{"formula": "AlN (0001) face with adsorbed fluorine (F/top-layer Al atomic ratio = 0.75)", "case": "surface Al atom (bonded to 3 N, and to F of the adsorbate; 1.7 Å below the adsorbate-free surface's top heavy atom) beside reacted CF2 (split into C (on Al and N) and 2 × F (on Al)), coverage = 1.00/nm2", "xc": "r²SCAN+rVV10", "remark": "the slab has an unscreened polarization field; other products may be lower", "shortest bond length Al-N [Å]": 1.89, "longest bond length Al-N [Å]": 1.92, "bond length Al-F (to the adsorbate) [Å]": 1.69}